First-principles data

ordered MgSiAs1.5P0.5 (C2) was studied in DFT-r2SCAN, where its second-order elastic constant C44 equals 40.8 GPa, its second-order elastic constant C55 equals 28.0 GPa, its second-order elastic constant C66 equals 46.9 GPa, its second-order elastic constant C15 equals -20.9 GPa, its second-order elastic constant C25 equals 4.3 GPa and its second-order elastic constant C35 equals 7.0 GPa.